Simulation summary

Q: What does LAK + Landauer transport give for the Ni impurity in a Σ7 [-111](321) symmetric tilt boundary of BCC W (occupying W lattice sites, 1.06 solutes per nm²) (remark: the same calculation in r2SCAN missed its lab check on pure metals' clean boundaries; may not be converged)?
A: The additional specific resistance due to the solute is 0.2 fΩ m², the resistance-area product is 1.58 fΩ m², the mean electron reflectivity is 53.4 % and the Landauer conductance divided by cross-sectional area is 0.3384 ×10¹⁵ S/m².

Q: What does r2SCAN+rVV10 give for one H2O molecule in amorphous C96H54 (a-C:H, [H] = 36 at.%) (at one cell's bottleneck, in a ring of 24 C atoms, centred 1.65 Å from the nearest atom of the undisturbed glass, closest contact H to C 1.77 Å, at the transition state) (remark: the glass is a bond-switching model; for the intact gas, which may also react with the glass)?
A: The 7th highest harmonic frequency of the guest (host atoms fixed) is 370 cm-1 and the 8th highest harmonic frequency of the guest (host atoms fixed) is 110 cm-1.